[DFT (r2SCAN)] CuAl2Cl8 (P21/c, no. 14): formation energy = -1.49 eV/atom
[DFT-PBE] TaNbNi2Si2 (Pmn21): net magnetization = 0.00 Bohr magnetons per atom